Computed values

* junction between In0.6875Al0.1875Ga0.125As and InP, strained to InP (001): HSE06 with spin–orbit coupling barrier height for electrons going from In0.6875Al0.1875Ga0.125As to InP 0.195 eV, barrier height for holes going from In0.6875Al0.1875Ga0.125As to InP 0.395 eV, calculated bandgap of In0.6875Al0.1875Ga0.125As 0.794 eV, calculated bandgap of InP 1.384 eV
* β-Al0.5In0.25Ga1.25O3/β-Al0.5Ga1.5O3 on β-Al0.5Ga1.5O3(−201): a dielectric-dependent hybrid with spin–orbit coupling barrier height for electrons going from β-Al0.5In0.25Ga1.25O3 to β-Al0.5Ga1.5O3 0.079 eV, calculated bandgap of β-Al0.5In0.25Ga1.25O3 5.242 eV, calculated bandgap of β-Al0.5Ga1.5O3 5.554 eV
* junction between In0.3125Ga0.6875As0.875P0.125 and In0.1875Al0.8125As0.5P0.5, strained to GaAs (001): HSE06 with spin–orbit coupling barrier height for electrons going from In0.3125Ga0.6875As0.875P0.125 to In0.1875Al0.8125As0.5P0.5 0.276 eV, barrier height for holes going from In0.3125Ga0.6875As0.875P0.125 to In0.1875Al0.8125As0.5P0.5 0.724 eV, calculated bandgap of In0.3125Ga0.6875As0.875P0.125 1.020 eV, calculated bandgap of In0.1875Al0.8125As0.5P0.5 2.020 eV
* junction between GaSb and Al0.9375Ga0.0625Sb, strained to GaSb (001): HSE06 with spin–orbit coupling barrier height for electrons going from GaSb to Al0.9375Ga0.0625Sb 0.414 eV, barrier height for holes going from GaSb to Al0.9375Ga0.0625Sb 0.420 eV, calculated bandgap of GaSb 0.589 eV, calculated bandgap of Al0.9375Ga0.0625Sb 1.423 eV
* GaP0.9375Sb0.0625/AlP on AlP(001): HSE06 with spin–orbit coupling barrier height for electrons going from GaP0.9375Sb0.0625 to AlP -0.559 eV, barrier height for holes going from GaP0.9375Sb0.0625 to AlP 0.856 eV, calculated bandgap of GaP0.9375Sb0.0625 1.953 eV, calculated bandgap of AlP 2.250 eV
* junction between GaAs0.4375P0.5625 and Ge, strained to Ge (110): HSE06 with spin–orbit coupling (remark: this method failed a lab check: barrier for electrons) barrier height for electrons going from GaAs0.4375P0.5625 to Ge -0.202 eV
* junction between In0.0625Al0.25Ga0.6875Sb and In0.25Al0.75As0.25Sb0.75, strained to AlSb (001): HSE06 with spin–orbit coupling barrier height for electrons going from In0.0625Al0.25Ga0.6875Sb to In0.25Al0.75As0.25Sb0.75 0.289 eV, barrier height for holes going from In0.0625Al0.25Ga0.6875Sb to In0.25Al0.75As0.25Sb0.75 0.308 eV, calculated bandgap of In0.0625Al0.25Ga0.6875Sb 0.784 eV, calculated bandgap of In0.25Al0.75As0.25Sb0.75 1.382 eV
* junction between Si0.375Ge0.53125Sn0.09375 and Ge, strained to Ge (001): HSE06 with spin–orbit coupling barrier height for electrons going from Si0.375Ge0.53125Sn0.09375 to Ge 0.072 eV, barrier height for holes going from Si0.375Ge0.53125Sn0.09375 to Ge -0.139 eV, calculated bandgap of Si0.375Ge0.53125Sn0.09375 0.783 eV, calculated bandgap of Ge 0.716 eV
* junction between In0.3125Al0.625Ga0.0625As and GaAs0.1875Sb0.8125, strained to InP (110): HSE06 with spin–orbit coupling barrier height for electrons going from In0.3125Al0.625Ga0.0625As to GaAs0.1875Sb0.8125 0.135 eV, barrier height for holes going from In0.3125Al0.625Ga0.0625As to GaAs0.1875Sb0.8125 -1.021 eV, calculated bandgap of In0.3125Al0.625Ga0.0625As 1.511 eV, calculated bandgap of GaAs0.1875Sb0.8125 0.625 eV
* junction between AlAs0.5625P0.4375 and In0.375Al0.625As0.5P0.5, strained to AlAs0.5625P0.4375 (001): HSE06 with spin–orbit coupling barrier height for electrons going from AlAs0.5625P0.4375 to In0.375Al0.625As0.5P0.5 0.147 eV, barrier height for holes going from AlAs0.5625P0.4375 to In0.375Al0.625As0.5P0.5 -0.304 eV, calculated bandgap of AlAs0.5625P0.4375 2.038 eV, calculated bandgap of In0.375Al0.625As0.5P0.5 1.881 eV
* junction between In0.0625Al0.9375As0.5P0.5 and In0.5625Ga0.4375As0.1875P0.8125, strained to Al0.75Ga0.25As (110): HSE06 with spin–orbit coupling barrier height for electrons going from In0.0625Al0.9375As0.5P0.5 to In0.5625Ga0.4375As0.1875P0.8125 -0.017 eV, barrier height for holes going from In0.0625Al0.9375As0.5P0.5 to In0.5625Ga0.4375As0.1875P0.8125 -0.403 eV, calculated bandgap of In0.0625Al0.9375As0.5P0.5 2.018 eV, calculated bandgap of In0.5625Ga0.4375As0.1875P0.8125 1.597 eV
* junction between β-AlGaO3 and β-Al1.5Ga0.5O3, strained to β-Al1.5Ga0.5O3 (001): a dielectric-dependent hybrid with spin–orbit coupling barrier height for electrons going from β-AlGaO3 to β-Al1.5Ga0.5O3 0.403 eV, calculated bandgap of β-AlGaO3 6.473 eV, calculated bandgap of β-Al1.5Ga0.5O3 7.041 eV
* junction between Al0.5625Ga0.4375As0.9375Sb0.0625 and GaAs, strained to In0.875Al0.125P (001): HSE06 with spin–orbit coupling barrier height for electrons going from Al0.5625Ga0.4375As0.9375Sb0.0625 to GaAs -0.490 eV, barrier height for holes going from Al0.5625Ga0.4375As0.9375Sb0.0625 to GaAs -0.257 eV, calculated bandgap of Al0.5625Ga0.4375As0.9375Sb0.0625 1.579 eV, calculated bandgap of GaAs 0.831 eV
* LaAl0.25Sc0.75O3/NaTaO3 on LaAl0.25Sc0.75O3(001): a dielectric-dependent hybrid with spin–orbit coupling (remark: this method failed a lab check: barrier for electrons) barrier height for electrons going from LaAl0.25Sc0.75O3 to NaTaO3 -2.254 eV
* junction between In0.625Ga0.375As0.0625Sb0.9375 and InAs0.25Sb0.75, strained to InAs0.25Sb0.75 (001): HSE06 with spin–orbit coupling (remark: a layer has next to no gap) barrier height for electrons going from In0.625Ga0.375As0.0625Sb0.9375 to InAs0.25Sb0.75 -0.153 eV, barrier height for holes going from In0.625Ga0.375As0.0625Sb0.9375 to InAs0.25Sb0.75 0.115 eV, calculated bandgap of In0.625Ga0.375As0.0625Sb0.9375 -0.013 eV, calculated bandgap of InAs0.25Sb0.75 -0.051 eV
* junction between In0.125Al0.875Sb and In0.5625Al0.4375As, strained to GaSb (001): HSE06 with spin–orbit coupling barrier height for electrons going from In0.125Al0.875Sb to In0.5625Al0.4375As -0.863 eV, barrier height for holes going from In0.125Al0.875Sb to In0.5625Al0.4375As 0.398 eV, calculated bandgap of In0.125Al0.875Sb 1.352 eV, calculated bandgap of In0.5625Al0.4375As 0.887 eV
* junction between InAs0.125P0.75Sb0.125 and Hg0.1875Zn0.6875Mg0.125Se, strained to InP (110): HSE06 with spin–orbit coupling (remark: this method failed a lab check: barrier for electrons) barrier height for electrons going from InAs0.125P0.75Sb0.125 to Hg0.1875Zn0.6875Mg0.125Se -0.058 eV
* junction between InAs0.875P0.125 and InAs0.6875P0.25Sb0.0625, strained to GaSb (110): HSE06 with spin–orbit coupling barrier height for electrons going from InAs0.875P0.125 to InAs0.6875P0.25Sb0.0625 0.050 eV, barrier height for holes going from InAs0.875P0.125 to InAs0.6875P0.25Sb0.0625 -0.035 eV, calculated bandgap of InAs0.875P0.125 0.323 eV, calculated bandgap of InAs0.6875P0.25Sb0.0625 0.337 eV
* CaZr0.5Hf0.5O3/PbSnO3 on PbSnO3(001): a dielectric-dependent hybrid with spin–orbit coupling (remark: this method failed a lab check: barrier for electrons) barrier height for electrons going from CaZr0.5Hf0.5O3 to PbSnO3 -2.298 eV
* Al0.3125Ga0.6875As/In0.375Ga0.625As0.0625P0.9375 on GaAs(001): HSE06 with spin–orbit coupling barrier height for electrons going from Al0.3125Ga0.6875As to In0.375Ga0.625As0.0625P0.9375 -0.065 eV, barrier height for holes going from Al0.3125Ga0.6875As to In0.375Ga0.625As0.0625P0.9375 0.241 eV, calculated bandgap of Al0.3125Ga0.6875As 1.718 eV, calculated bandgap of In0.375Ga0.625As0.0625P0.9375 1.894 eV
* junction between In0.8125Ga0.1875As and InAs0.625Sb0.375, strained to InAs (001): HSE06 with spin–orbit coupling (remark: a layer has next to no gap) barrier height for electrons going from In0.8125Ga0.1875As to InAs0.625Sb0.375 0.133 eV, barrier height for holes going from In0.8125Ga0.1875As to InAs0.625Sb0.375 -0.373 eV, calculated bandgap of In0.8125Ga0.1875As 0.262 eV, calculated bandgap of InAs0.625Sb0.375 0.022 eV
* junction between In0.1875Ga0.8125N and Al0.5625Ga0.4375N, strained to GaN (0001): HSE06 with spin–orbit coupling barrier height for electrons going from In0.1875Ga0.8125N to Al0.5625Ga0.4375N 1.215 eV, calculated bandgap of In0.1875Ga0.8125N 2.385 eV, calculated bandgap of Al0.5625Ga0.4375N 4.217 eV
* BaHf0.25Ti0.75O3/BaSnO3 on PbZr0.5Hf0.5O3(001): a dielectric-dependent hybrid with spin–orbit coupling (remark: this method failed a lab check: barrier for electrons) barrier height for electrons going from BaHf0.25Ti0.75O3 to BaSnO3 -0.877 eV
* junction between In0.875Ga0.125As0.375P0.625 and InP, strained to InP (001): HSE06 with spin–orbit coupling barrier height for electrons going from In0.875Ga0.125As0.375P0.625 to InP 0.193 eV, barrier height for holes going from In0.875Ga0.125As0.375P0.625 to InP 0.206 eV, calculated bandgap of In0.875Ga0.125As0.375P0.625 0.985 eV, calculated bandgap of InP 1.384 eV